Calculated properties

We ran G0W0@ωB97X-D3(BJ)//ωB97X-D3(BJ) on gaseous YEt2(OH) (name: diethyl(hydroxo)yttrium) (remark: not checked against measurements) and found that its binding energy of occupied level 7 (counted from the highest, with levels of like energy grouped) is 14.8 eV, its binding energy of occupied level 8 (counted from the highest, with levels of like energy grouped) is 15.2 eV, its binding energy of occupied level 9 (counted from the highest, with levels of like energy grouped) is 15.2 eV, its binding energy of occupied level 10 (counted from the highest, with levels of like energy grouped) is 15.5 eV, its binding energy of occupied level 11 (counted from the highest, with levels of like energy grouped) is 19.5 eV and its binding energy of occupied level 12 (counted from the highest, with levels of like energy grouped) is 23.8 eV.

We ran ωB97M-V//ωB97X-D3(BJ) on the gas-phase dissociative ionization e⁻ + Ru(vtms)(CO)3 → Ru(CO)3⁺ + SiMe3(vinyl) + 2 e⁻ (vtms: vinyltrimethylsilane) (remark: not checked against measurements; far from the other functionals) and found that its thermochemical threshold energy at 0 K is 8.89 eV.

When H interstitial near the nitrided SiO$_2$/4H-SiC interface on the polar (0001) and (000-1) faces (0.3 Å into the amorphous SiO2 from interface 2, the C face, (000-1), of 4H-SiC against nitrided SiO2, bonded to 1 N at charge +1, bonded to 1 C at charge -1) is calculated with HSE06 hybrid DFT (remark: one site in one model; its rebonding leaves an atom further out short of a bond; this method missed its lab check), the isotropic C-13 hyperfine coupling of the atom with the most spin (charge state 0) is 101.2 MHz.

We ran rev-vdW-DF2 on the band of the Si-N stretch of NH2 bonded to Si (mixed with the motion of the slab's own bonds; 7 modes per cell) at the reacting site before the step N-H* + HfCl4 → N-HfCl3* + HCl on α-cristobalite SiO$_2$(101) slab bearing 4.9 NH$_2$ per square nanometer of surface (1.6 nm² cell) (remark: such values missed their lab check in r2SCAN+rVV10; one of several forms of this termination) and found that its harmonic wavenumber (intensity-weighted mean) is 873 cm-1.

When the (10-11) surface of LiNbO3 (space group R3c) (LiNbO3-type structure, 16.9 Å slab, relaxed in the 1×1 cell, a corrugated cut whose sides interlock by 0.60 Å, with O outermost on both sides, on one of the slab's two faces, for the Nb atom 1.53 Å below the outermost atom) is calculated with r2SCAN meta-GGA (remark: may depend on the slab's thickness; the slab may have begun to change phase, so it may depend on the thickness), the outward displacement from the bulk site is -0.21 Å, the lateral displacement from the bulk site is 0.25 Å, the Bader charge is 2.63 e and the shortest Nb-O distance is 1.71 Å.

We ran r²SCAN+rVV10//rev-vdW-DF2 on Pt(CH2CHCH2)2 adsorbed on Si-terminated PtSi(011) (axes b < a < c) precovered with 3.8 CH2CHCH2 per nm² (1.58 nm² cell) (remark: the same calculation in rev-vdW-DF2 missed its lab check on clean surfaces; the layer rearranges into a higher form than its reference, and a lower one may exist) and found that its adsorption energy (negative if bound) is -2.62 eV and its change in adsorption energy from the clean surface (positive if weaker) is 1.83 eV.

We ran r²SCAN ΔSCF on r²SCAN+rVV10 geometries on a C atom (bonded to 3 H and C; 2.8 Å above the adsorbate-free surface's top heavy atom) of intact adsorbed ZnEt2 on bare W(110) (coverage 0.88 per nm²) (remark: not checked against measurements; at best metastable, as a reacted form is lower) and found that its core-level C 1s binding-energy shift (relative to C bonded to 3 H and C in gaseous ZnEt2, after adding the adsorbate-free surface's work function) is -1.07 eV, its initial-state part of the C 1s shift (relative to C bonded to 3 H and C in gaseous ZnEt2, after adding the adsorbate-free surface's work function) is 1.68 eV and its final-state (screening) part of the C 1s shift (relative to C bonded to 3 H and C in gaseous ZnEt2, after adding the adsorbate-free surface's work function) is -2.75 eV.

When an interstitial Ar atom (Ar$_{i}$) in silicon carbodiimide nitride (space group Aea2) (in the growth that favours it most, with chemical potentials relative to the elements of 0 eV for Ar) is calculated with r²SCAN with HSE06 band edges (remark: a lower state may be missing; an unsure finite-size correction; not checked against measurements), the formation energy with Fermi level at valence band top (charge -4) is 21.43 eV.

We ran PBEsol on HSE06 geometries on Hf on La's site next to Zr on La's site in hexagonal La2O3 (space group P-3m1) (charge +1, spin 1/2, about Cs symmetry, nucleus: La with 7 O at 2.39 to 2.83 Å, 5.09 Å from the atom with the most spin) (remark: this charge is never the stable one) and found that its net spin on the atom (in its Voronoi cell) is 0.045 electrons.

We ran r²SCAN with half a core hole on an O atom (neighbours Ga at 2.00 Å (which has 5 O), Zn at 2.10 Å (4 O), In at 2.14 Å (5 O), In at 2.43 Å (6 O); 1.91 Å from the defect) at an O vacancy (charge +2; the missing O was bonded to 2 In and 2 Ga; nearest metals Ga at 2.0 Å, Ga at 2.3 Å, In at 2.5 Å, In at 2.5 Å and Ga at 3.0 Å) in non-crystalline InGaZnO$_4$ formed by cooling at 3 kelvin per picosecond (1 eV broadening, energy scale calibrated to ZnO's measured peak) (remark: such values missed their lab check; a learned potential made the glass) and found that its onset of the O K-edge absorption (where the cross-section reaches 0.25 Mb) is 531.41 eV, its centroid of the O K-edge absorption (over 528 to 548 eV) is 538.27 eV, its peak energy of the O K-edge absorption (1st of 3 peaks) is 534.8 eV, its peak energy of the O K-edge absorption (2nd of 3 peaks) is 538.1 eV and its peak energy of the O K-edge absorption (3rd of 3 peaks) is 542.0 eV.

When an unsupported (011) nanosheet comprising 8 cationic layers of orthorhombic Pca21-Hf$_{0.5}$Zr$_{0.5}$O$_2$ (polar axis c, Hf and Zr in alternate planes, with 1 H2O taken up on each face and 1 × (H⁺ taken off on the positive face and H⁺ added on the negative face) per 37 Å² cell) is calculated with r²SCAN+rVV10 (remark: not checked against measurements; the bare film is only metastable; sensitive to the arrangement of H), the change in ionisation energy from the bare film (from the bulk band edge, mean of both faces) is 1.01 eV.

We ran LC-ωPBE-D3(BJ)/SMD//B3LYP-D4 on OH⁻-mediated Ge–O bond cleavage in the GeF$_3$-OSi(OH)$_3$ cluster model of germanium silicate in aqueous solution (3 further explicit waters, etchant at 1 mol/L, associative path) (remark: this method missed its lab check; no saddle was found, so a constrained structure stands in for it) and found that its Gibbs energy of the first transition state relative to the separated reactants (Ge-O forms, 25 °C) is -13.0 kJ/mol.

When single Nb atom on freestanding GaSe monolayer with one Se vacancy in the top Se layer is calculated with HSE06+rVV10 on r²SCAN+rVV10 geometries (remark: not checked against measurements; assumes that the spin changes freely; leaving the opening costs more), the barrier to pass through the sheet from its deepest site is 3.72 eV.

We ran HSE06 hybrid DFT on an O vacancy with added NH near the interface of amorphous SiO$_2$ on amorphous InGaZnO$_4$ (2.2 Å into the amorphous InGaZnO4 from interface 1) (remark: one site in one model; a metastable level; the glass itself may hold the carrier; includes a wider rearrangement of the stack; this method missed its lab check) and found that its transition level above valence band of amorphous InGaZnO4 (+2/+1) is 2.05 eV.

We ran HISS on a Si₂Ge≡Si• defect at a HfO$_2$/SiO$_2$ dielectric on Si$_{0.75}$Ge$_{0.25}$(001) pseudomorphic to Si (0.4 Å into the Si0.75Ge0.25 from interface 1, the upper (001) face of Si0.75Ge0.25 against SiO2, total charge -1, reaction: Si-H + H in a bond of the channel → bare Si + H2) (remark: one path at one site in one model; the bonds that change differ from those named; the same calculation in HSE06 missed its lab check) and found that its energy of the initial state relative to the neutral dangling bond alone, H2 in the gas and an electron at the conduction edge of Si0.75Ge0.25 is -0.41 eV, its energy of the transition state relative to the neutral dangling bond alone, H2 in the gas and an electron at the conduction edge of Si0.75Ge0.25 is 0.86 eV and its energy of the final state relative to the neutral dangling bond alone, H2 in the gas and an electron at the conduction edge of Si0.75Ge0.25 is -0.58 eV.

When a neutral C atom on P's site in clean InP (111)A substrate with the (2×2) surface structure (1.80 nm² cell) is calculated with RPBE//r²SCAN+rVV10 (remark: r2SCAN+rVV10 missed its lab check; a carrier lies partly on the slab's underside), the segregation energy from the sixth atomic layer to the second atomic layer (a threefold site) (negative if favourable) is 0.25 eV and the segregation energy from the sixth atomic layer to the fourth atomic layer (negative if favourable) is 0.09 eV.